Computed values

[RPBE] Si dangling bond back-bonded to three O atoms near the interface of SiO₂ on Si₀.₇₅Ge₀.₂₅(001) strained to Si, 3.6 Å into the amorphous SiO2 from interface 2, total charge 0, reaction: Si• + NH3 → Si-NH2 + H (remark: one path at one site in one model; the bonds that change differ from those named; an end point may not be fully relaxed; not checked against measurements): TS energy referenced to the separated reactants, neutral dangling bond and gas-phase NH₃ = 0.45 eV